r2SCAN run on interstitial H at the (131) twin boundary in C54 TiSi2, 1.37 solute atoms per nm², with a the shortest axis and c the longest (remark: not checked against measurements) finished: segregation energy from the same sort of site in bulk TiSi2 (negative if bound) at the most stable site = -0.27 eV